Formula, Space group, Case, Functional, Net magnetic moment [μB/atom]
Ta11V2Fe6Co7 intermetallic, R-3m, -, GGA-PBE, 0.4
manganese silicon nitride, Pna21, "+1% biaxial strain parallel to (010), zero out-of-plane strain", GGA-PBEsol, 0.0
CaMn2Si4O12, C2, -, DFT-LDA, 0.4
B2 CoAl, Pm-3m, on the lattice of CoFe, DFT-LDA, 0.0